DFT results

(001)Si/SiO$_{2}$ structure (model no. 2), Si atom (bonded to 1 H at 1.46 Å, 1 O at 1.66 Å and 2 Si at 2.37 to 2.38 Å; bonded to the added H; 2.6 Å into the Si from the interface) at a regular Si-Si bond with added H and NH2 (charge 0; 0.4 Å into the Si from the interface) in a stack
functional: r2SCAN ΔSCF on HSE06 geometries
remark: atoms' shifts narrowly missed their lab check; one small model of the interface; the frozen core made Si's shifts 12% too large in test molecules
Si 2p CLS vs. the average BE inside defect-free Si: 1.00 eV